First-principles data

MoGaZnO$_{4}$ (R3m, no. 160), start: HSE06 | DFT (HSE06) | HSE06 starting-point band gap for G0W0 1.77 eV
FeAl2VO6 (R3), start: HSE06 | DFT (HSE06) | HSE06 starting-point band gap for G0W0 2.22 eV
NiS$_{2}$C$_{2}$N$_{2}$ (C2/m, no. 12) | DFT (HSE06) | HSE06 starting-point band gap for G0W0 2.96 eV
Ni$_{9}$CuO$_{10}$ (P$\bar{1}$, no. 2) | DFT (HSE06) | HSE06 starting-point band gap for G0W0 2.85 eV
Fe3O4 (Imma) | DFT (HSE06) | HSE06 starting-point band gap for G0W0 0.85 eV
FeVB$_{2}$O$_{6}$ (P312, no. 149) | DFT (HSE06) | HSE06 starting-point band gap for G0W0 2.47 eV
Ag2MnCO2F6 (C2/m), start: HSE06 | DFT (HSE06) | HSE06 starting-point band gap for G0W0 3.05 eV
CdCuO$_{2}$ (P2$_{1}$/c, no. 14), start: HSE06 | DFT (HSE06) | HSE06 starting-point band gap for G0W0 1.66 eV
MoFe$_{3}$O$_{6}$ (R3, no. 146) | DFT (HSE06) | HSE06 starting-point band gap for G0W0 1.58 eV
VSbO$_{4}$ (I4$_{1}$md, no. 109), start: HSE06 | DFT (HSE06) | HSE06 starting-point band gap for G0W0 1.79 eV
Mg4VO5 (I4/m), start: HSE06 | DFT (HSE06) | HSE06 starting-point band gap for G0W0 3.24 eV
HgNiTi2O6 (R-3), start: HSE06 | DFT (HSE06) | HSE06 starting-point band gap for G0W0 3.48 eV
Y2FeMoO6 (P21/c), start: HSE06 | DFT (HSE06) | HSE06 starting-point band gap for G0W0 1.56 eV
MgGe2VO6 (R-3), start: HSE06 | DFT (HSE06) | HSE06 starting-point band gap for G0W0 2.56 eV
MnCu$_{3}$NaTeO$_{6}$ (C2, no. 5), start: HSE06 | DFT (HSE06) | HSE06 starting-point band gap for G0W0 1.91 eV
V$_{2}$NbO$_{6}$ (P1, no. 1) | DFT (HSE06) | HSE06 starting-point band gap for G0W0 2.42 eV
CuAl2O4 (I41/amd) | DFT (HSE06) | HSE06 starting-point band gap for G0W0 3.05 eV
MnF$_{6}$ (P$\bar{1}$, no. 2) | DFT (HSE06) | HSE06 starting-point band gap for G0W0 1.95 eV
HgCuO$_{2}$ (P2$_{1}$/c, no. 14), start: HSE06 | DFT (HSE06) | HSE06 starting-point band gap for G0W0 2.53 eV
BeCu$_{2}$O$_{4}$ (Fd$\bar{3}$m, no. 227), start: HSE06 | DFT (HSE06) | HSE06 starting-point band gap for G0W0 1.74 eV
RuFeO$_{4}$ (I4$_{1}$md, no. 109), start: HSE06 | DFT (HSE06) | HSE06 starting-point band gap for G0W0 1.52 eV
Cd$_{3}$Cu$_{2}$O$_{5}$ (C2/c, no. 15), start: HSE06 | DFT (HSE06) | HSE06 starting-point band gap for G0W0 1.04 eV
Cu2MnGeO4 (Pmn21), start: HSE06 | DFT (HSE06) | HSE06 starting-point band gap for G0W0 1.18 eV
MoCrO$_{3}$ (R3c, no. 161), start: HSE06 | DFT (HSE06) | HSE06 starting-point band gap for G0W0 2.10 eV
Ti$_{8}$O$_{13}$ (R$\bar{3}$, no. 148) | DFT (HSE06) | HSE06 starting-point band gap for G0W0 1.84 eV